Calculated properties

We ran HSE06 hybrid DFT on orthorhombic ordered Ga₀.₂₅Al₀.₇₅Sb₀.₇₅As₀.₂₅ (Pmm2) (-0.75% equibiaxial strain in (100)) and found that its longest distance from As to its first shell of neighbours is 2.535 Å and its strain normal to the (100) plane is 0.453 %.